Calculated properties

At the r2SCAN level, YRu2 (space group P6_3/mmc) shows a lattice constant a of 5.225 Å, a lattice constant c of 8.942 Å, a density of 9.143 g/cm³, a mean distance to the nearest neighbour of 2.757 Å and a shortest distance between two atoms of 2.557 Å. In the lab, it shows a = 5.257, c = 8.853 Å (MgZn2 type (C14)).
At the HSE12 level, Sc2Pd3Au4 (space group C2/m) shows a calculated band gap of 0.00 eV.
According to r2SCAN, a Sc atom occupying an Y lattice site in Mg3Y2Cu (space group R-3m) (substitution level 1/8) has a density of states within about 0.4 eV of the Fermi level of 0.837 states/eV per atom.
At the r2SCAN level, Ni9Ga2As (space group P4/mmm) shows a density of states within about 0.4 eV of the Fermi level of 0.630 states/eV per atom, a spin polarisation near the Fermi level of -31.22 % and a largest spin moment on one atom of 0.342 μB.
According to r2SCAN, CoNi4Cu5(100) (space group C2/m) (18.6 Å thin film) has a surface energy of 2.14 J/m².
According to r2SCAN, RhCo3Pt (space group R3m) has a net magnetic moment of 1.35 μB per atom.
At the vdW-DF-cx level, LiMoOsAl(110) (space group F-43m) (10.6 Å thin film) shows a work function of 3.81 eV.
According to r²SCAN0, Sr substituting for Na (site 2 of 2) in Na2CdSnS4 (space group I-4) (1 in 8) (remark: doubtful: the moment doesn't fit the electron count, so bands are partly filled on this k-mesh) has a calculated widest gap near the Fermi level of 3.005 eV, a calculated gap between filled and empty levels of 0.000 eV, a net spin moment of the cell of 0.750 μB and a largest spin moment on one atom of 0.070 μB.
According to HSE12, Sr2GaSbP(010) (space group P2_1/m) (8.8 Å thin film) (remark: doubtful: this k-mesh is coarse for a metal) has an ionization potential of 4.29 eV.
At the PBEsol level, Ag2HgGeS2Te2 (space group Fmm2) shows a lattice constant a of 8.309 Å, a lattice constant b of 8.671 Å, a lattice constant c of 11.84 Å, a density of 6.292 g/cm³, a mean distance to the nearest neighbour of 2.460 Å and a shortest distance between two atoms of 2.276 Å.
According to HSE06, Br substituting for S in AgSO4 (space group P-1) (1 in 6) (remark: doubtful: it includes the strain energy of another functional's geometry) has a substitution energy of 7.68 eV.
According to PBEsol, Sr2Sc2O5(010) (space group C2/m) (8.2 Å thin film) has an electron affinity of 1.35 eV.
At the PBEsol+DMFT level, an Ag atom occupying an Au lattice site (next to 4 Al, 1 Au and 5 Mn) in Mn2Au3Al (space group P4mm) (substitution level 1/12) shows a largest lasting moment of a d shell in the paramagnet of 3.862 μB and a largest instantaneous moment of a d shell of 3.946 μB.
According to r2SCAN, WMo2Cr(110) (space group F-43m) (8.7 Å thin film) (remark: doubtful) has a mean distance to the nearest neighbour of 2.620 Å, a distance between the film's outermost nuclei of 6.554 Å and a shortest distance between two atoms of 2.591 Å.
According to r2SCAN, rock-salt LaS (space group Fm-3m) has a lattice constant a of 5.889 Å, a density of 5.561 g/cm³, a mean distance to the nearest neighbour of 2.944 Å and a mean distance from S to its 6 nearest neighbours of 2.944 Å. As measured, it has a = 5.85 Å and a density of 5.61 g/cm³ (cubic, 298 K).
According to SevenNet-l3i5+D3(BJ) (machine-learned potential), TlIn3Sc4O8 (space group Pm) has a shear modulus (Hill average) of 16.18 GPa, a Young's modulus (Hill average) of 43.16 GPa, a highest zone-centre vibration of the computed cell of 640.2 cm⁻¹, an energy of mixing from TlScO2 and InScO2 in the Ima2 structure of 0.004 meV/atom, a Poisson's ratio (Hill average) of 0.334 and a longitudinal speed of sound in a polycrystal of 3.549 km/s.